Calculations on CrF3 in No. 167 with a study of an altermagnet's splitting in HSE06 (with r2SCAN+U's k-mesh correction) yield a mean altermagnetic spin-splitting energy calculated with the HSE06 hybrid functional of 0.017 eV.
With r2SCAN+rVV10, we obtain for MgSn3Br8 in No. 166 a V/N of 31.7 A^3/atom.
Calculations on TcP2O7 in No. 4 with r²SCAN yield a magnetic moment per atom of 0.00 Bohr magnetons per atom.
Calculations on Ta5Co3Sn4 in No. 215 with r²SCAN yield a bulk modulus of 150 GPa.
Calculations on ZrCoSi in No. 62 with GGA-PBE yield a ΔEf of -0.87 eV atom⁻¹.
With r2SCAN+U, we obtain for YFe2O6 in P-31m a maximum local magnetic moment of 3.27 Bohr magnetons and a magnetization of 0.00 T.
With r²SCAN, we obtain for Ca3Lu5Ni4Ge12 in No. 47 a V/N of 19.4 A^3/atom.
Calculations on Mg2Pt2Sn in No. 127 with r²SCAN yield a shear elastic modulus of 33.2 GPa and a Young's modulus of 90.5 GPa.
Calculations on LaPtAs in No. 194 with r2SCAN+rVV10 yield a ρ of 10.16 g cm⁻³, a decomposition energy (negative if stable) of -61 meV atom⁻¹, a cohesive energy (E_coh) of 5.93 eV atom⁻¹ and a density of states at the Fermi level of 0.19 per eV per atom.
Calculations on RbLiTe in No. 194 with GGA-PBE yield a ΔEf of -1.03 eV atom⁻¹.
With HSE, we obtain for KNa2CuO2 in No. 107 a calculated smallest direct gap of 3.79 eV.
With r²SCAN, we obtain for Ti5Mo2C3N4 in No. 160 a bulk modulus of 309 GPa.